At the RPA@PBEsol//r2SCAN+rVV10 level, NH3 adsorbed on α-cristobalite SiO2(101) with 4.9 Cl per nm² (coverage 0.61 per nm², intact) (remark: not checked against measurements) shows an adsorption energy (negative if bound) of -0.19 eV.